| formula | space group | case | experiment | functional | remark | result |
|---|---|---|---|---|---|---|
| NaBiHf2O6 | C2/m | neutral Na-on-Hf antisite, 30-atom cell | - | r2SCAN meta-GGA | - | computed largest energy gap near the Fermi level 2.014 eV; computed HOMO-LUMO energy gap ΔEHL 0.000 eV |
| tetragonal Bi1 In3 Te2 | I4/mmm, No. 139 | substitutional Fe impurity at the In site (next to 4 Bi and 2 Te), 1 in 15 | - | HSEsol | - | total spin magnetic moment of the cell 3.556 μ_B; largest local magnetic moment (spin contribution) 3.461 μ_B |
| TaNiGa | F-43m | neutral Ta-on-Ga antisite, 24-atom cell, from the pure elements | - | PET-OMat-S+D3(BJ) (machine-learned potential) | - | formation energy 3.71 eV |
| tetragonal Ru3 Si2 Ta1 | P4/mmm, No. 123 | - | - | PET-OMat-S (machine-learned potential) | - | mean atomic volume 13.7 Å3/atom |
| monoclinic Bi1 F1 O3 S1 | P2_1/m, No. 11 | (100) slab, 9.1 Å film | - | HSEsol+SOC | - | ionization energy 7.63 eV |
| MoSi2-type Au2Al | - | (100) slab, 6.7 Å film | - | DFT-LDA | - | WF 4.74 eV |
| hexagonal germanium(II) iodide (GeI2) | P6_3mc, No. 186 | atomically thin sheet, 1 layer | - | rVV10 | - | ionization energy 6.09 eV |
| tetragonal Al1 Ba1 F1 Ge1 | P4/nmm, No. 129 | (101) slab, 3.9 Å film | - | HSE06 hybrid DFT | - | ionization energy 3.58 eV |
| monoclinic Ca3 In8 Mg3 | C2/m, No. 12 | neutral O interstitial, 28-atom cell | - | r2SCAN meta-GGA | - | maximum host-atom displacement Δr_max 0.222 angstrom |
| orthorhombic Rh3 W1 | Pmmn, No. 59 | (001) slab, 4.7 Å film | - | r2SCAN meta-GGA | - | WF 5.00 eV |
| Au1 Cu1 Pd1 Sn2 | - | film with its surfaces parallel to the (11-20) planes, about 9 Å thick (on the ordered crystal's own axes), with In for the outermost Sn | - | HSEsol | - | computed band gap 0.00 eV |
| orthorhombic Hf2 N4 Nb1 Zr1 | Pmm2, No. 25 | neutral Nb antisite on the Hf site (site 2 of 2), 32-atom cell, from the pure elements | - | PET-OMAD-S (machine-learned potential) | - | formation energy 1.53 eV |
| Cs4Te5Se | Cm | - | - | DFT (PBEsol) | - | mean atomic volume 42.0 Å3/atom |
| orthorhombic Mn1 O8 Sb2 Sn1 | Cmmm, No. 65 | neutral Mn antisite on the Sb site, 24-atom cell | - | r2SCAN meta-GGA | not the ground state | density of states within about 0.4 eV of the Fermi energy 0.143 states/eV per atom; degree of spin polarisation around EF 99.17 %; total spin magnetic moment of the cell 12 μ_B; largest local magnetic moment (spin contribution) 3.973 μ_B |
| orthorhombic ordered Ta0.25Nb0.75W | Pmmm, No. 47 | substitutional Mo impurity at the W site (next to 8 Nb), 25% Mo | - | rMS-RPBEl | - | density of states within about 0.4 eV of the Fermi energy 0.722 states/eV per atom |
| Pb7S4Se3 | P1 | - | - | HSE06 hybrid DFT | - | computed largest energy gap near the Fermi level 0.807 eV; computed HOMO-LUMO energy gap ΔEHL 0.807 eV |
| monoclinic ordered Ga0.6Al0.4As | C2/m, No. 12 | - | - | v2-sregTM | - | density of states within about 0.4 eV of the Fermi energy 0.448 states/eV per atom |
| tetragonal Bi1 Ru1 Sc2 | P4/mmm, No. 123 | - | - | r2SCAN meta-GGA | - | a 3.267 angstrom; unit-cell parameter c 7.921 angstrom |
| tetragonal palladium(II) oxide chloride (Pd2OCl2) | I4_1/amd, No. 141 | neutral Pd vacancy defect, 30-atom cell | - | PBE0 | - | computed HOMO-LUMO energy gap ΔEHL 1.221 eV; total spin magnetic moment of the cell 2 μ_B; largest local magnetic moment (spin contribution) 0.510 μ_B |
| orthorhombic Co1 La3 | Pnma, No. 62 | (001) slab, 9.7 Å film | - | HSE06 hybrid DFT | - | WF 2.36 eV |
| tetragonal Si3 Y1 | I4/mmm, No. 139 | substitutional vanadium impurity at the Y site (site 2 of 2), 1 in 8 | - | r2SCAN meta-GGA | doubtful | density of states within about 0.4 eV of the Fermi energy 0.365 states/eV per atom; total spin magnetic moment of the cell 2.452 μ_B; largest local magnetic moment (spin contribution) 2.414 μ_B |
| 4H-tin(IV) sulfide | P6_3mc, No. 186 | substitutional Ca impurity at the Sn site, 1 in 8 | - | r²SCAN-L | doubtful | total spin magnetic moment of the cell 1.107 μ_B; largest local magnetic moment (spin contribution) 0.119 μ_B |
| orthorhombic Mg1 Sb2 Sn2 | Cmc2_1, No. 36 | (100) slab, 9.5 Å film | - | r2SCAN meta-GGA | - | mean nearest-neighbor separation 2.900 angstrom; film thickness measured between the outermost atomic centers 7.168 angstrom; shortest interatomic distance 2.775 angstrom |
| monoclinic Ag2 Pd5 | C2/c, No. 15 | (001) slab, 7.1 Å film | - | r²SCAN+SOC | doubtful: it includes the strain energy of another functional's geometry | E_surf 1.64 J/m^2 |
| Ca2PbBr6 | P-31m | (10-11) surface, 9.0 Å film | - | PBEsol+D3 | - | computed band gap 3.45 eV |
| monoclinic Au2 Cu1 Te4 | C2/m, No. 12 | neutral Cu vacancy defect, 28-atom cell | - | HSE06 hybrid DFT | - | density of states within about 0.4 eV of the Fermi energy 0.430 states/eV per atom |
| lead(IV) oxide (PbO2) | - | film with its surfaces parallel to the (110) planes, about 9 Å thick | - | HSE06 hybrid DFT | - | computed band gap 1.42 eV |
| tetragonal As2 Pd7 Sb2 Zn1 | I4/mmm, No. 139 | (100) slab, 8.0 Å film | - | HSE06 hybrid DFT | - | density of states within about 0.2 eV of the Fermi energy 0.300 states/eV per atom |
| tetragonal B2 C1 Ni2 Tb1 | I4/mmm, No. 139 | (100) slab, 7.0 Å film | - | HSE12 | - | net magnetic moment μ 1.06 Bohr magnetons per atom |
| CrB2 | R-3m | (11-20) surface, 4.3 Å film | CrB2 (P6/mmm): work function = 3.18 eV (extrapolated to 0 K from linear high-temperature dependence) | HSE06 hybrid DFT | - | WF 5.16 eV |
| orthorhombic N6 W1 Zr3 | Cmc2_1, No. 36 | neutral Zr vacancy defect (site 1 of 2), 40-atom cell | - | DFT (PBEsol) | doubtful | total spin magnetic moment of the cell 0.329 μ_B; largest local magnetic moment (spin contribution) 0.077 μ_B |
| trigonal Ag5 Co4 Cu3 | P3m1, No. 156 | - | - | HSE12 | doubtful: the cell isn't fully relaxed | density of states within about 0.4 eV of the Fermi energy 0.245 states/eV per atom; degree of spin polarisation around EF -9.97 %; largest local magnetic moment (spin contribution) 2.424 μ_B |